Simulation summary

Crystal & Symmetry & System & Functional & Result \\
\hline
Sr2NiH4 & I4/mmm & - & PBEsol+DMFT & largest local d moment surviving at long times in the paramagnet 0.048 μ_B; largest instantaneous d-shell moment m_inst 0.847 μ_B \\
Zn2SiO4 & I-42m & (100) surface, 11.8 Å film & rigid-ion Morse (force field) & surface formation energy 1.2 J/m^2 \\
PtAl4Si & R-3m & (10-10)-oriented surface, 4.9 Å slab & r2SCAN & mean NN distance 2.445 angstrom; slab thickness between the outermost nuclei 3.933 angstrom; separation of the closest pair of atoms 2.355 angstrom \\
YGa4 & Imma & (1 0 0)-oriented surface, 4.4 Å slab & PET-OMat-S (machine-learned potential) & surface formation energy 0.8 J/m^2 \\
Mo3Al8 & C2/m & - & PBEsol+DMFT & largest local d moment surviving at long times in the paramagnet 0.071 μ_B; largest instantaneous d-shell moment m_inst 1.688 μ_B \\
BaTiAs2O8 & P-3 & - & HSE06+BSE & E_b (lowest direct exciton) 0.983 eV; energy of the first bright exciton 3.756 eV; photon energy at which the absorption coefficient reaches 10 μm⁻¹ 3.902 eV; 589 nm reflectivity 12.33 %; refractive index at 589 nm 2.082 \\
Au2Pd3Sn2 & C2/m & (0 0 1)-oriented surface, 13.1 Å slab & PBEsol & work function φ 4.6 eV \\
Au3Ge2 & P-1 & (100) surface, 4.9 Å film & r2SCAN & work function φ 4.9 eV \\